Calculated properties

ordered Cs0.5Rb0.5GaS2 (space group No. 5) | DFT-r2SCAN | alloy formation enthalpy from the C2/c parent compounds CsGaS2 and RbGaS2: 3.992 meV per atom